Calculated properties

r2SCAN gives Mg2Pd4Sn3 [#12] an ε″ (interband, 0.5 eV) of 67, an ε″ (interband, 0.75 eV) of 42, an ε″ (interband, 1 eV) of 31, an ε″ (interband, 1.25 eV) of 17, an ε″ (interband, 1.5 eV) of 14 and an ε″ (interband, 2 eV) of 15.
r²SCAN+rVV10 predicts that K3La2ScTe6 [#12] has a first-neighbor distance r(Sc–Te) of 3.00 Å, a first-neighbor distance r(La–Te) of 3.22 Å and a first-neighbor distance r(K–Te) of 3.45 Å.
r²SCAN+rVV10 gives Eu11Cd6Sb12 [#12] a number of 5d electrons per europium atom in filled states of 1.6, a number of 4f electrons per europium atom in filled states of 6.9, a normalized first moment of the occupied Eu 4f projected density of states about E_F of -0.37 eV, a number of 4d electrons per cadmium atom in filled states of 9.9, a normalized first moment of the occupied Cd 4d projected density of states about E_F of -9.69 eV and a number of 5s electrons per antimony atom in filled states of 1.5.
r2SCAN predicts that Sc4NBr3Cl2 [#12] has a V/N of 21.4 Å3/atom.